Simulation summary

1. Ni9PbGe2 in P-3m1: HSE12 (remark: doubtful: it includes the strain energy of another functional's geometry) mixing enthalpy with respect to Pm-3m Ni3Ge and Pm-3m Ni3Pb 35.60 meV atom⁻¹